DFT results

[r2SCAN+rVV10] rhombohedral Sb2TeSe2(01-15) surface (#166), top layer Se, then Sb2Te, from the bulk band edges: VBM depth below vacuum = 4.7 eV
[DD-RSH-CAM] YSF (P63/mmc), F vacancy, site 2d at 1/3 2/3 0.75 (remark: The perfect crystal gains by a distortion that a defect or a carrier set off in another calculation, so it is probably unstable at 0 K, and these numbers are for the undistorted form): trap level Et − Ev (+/0) = 4.37 eV, donor ionization energy (+/0) = 0.05 eV
[DFT (r2SCAN)] ZnGeAs0.5P1.5 (#122), random mixed crystal: ΔHf = -0.3 eV/atom
[DFT (r2SCAN)] hexagonal LuCo3B2(11-20) surface (#191), top layer a half-occupied layer of Co, then LuCoB2: vacuum work function = 4.2 eV